First-principles data

Q: What does GW (G0W0 from r²SCAN) give for Sr2Ca4TeSe5 (space group C2) (shear strain of +2.25% between the [100] and [010] directions)?
A: The calculated E_gap is 3.62 eV.

Q: What does DFT (PBEsol) give for Pt3TeS2Se3 (space group Cm)?
A: The calculated E_gap is 0.00 eV.

Q: What does HISS give for Ga3Al2BAs6 (space group P3m1)?
A: The calculated E_gap is 1.12 eV.

Q: What does hybrid DFT (HSE06) give for Hf3ZrO8 (space group P1)?
A: The calculated E_gap is 5.76 eV.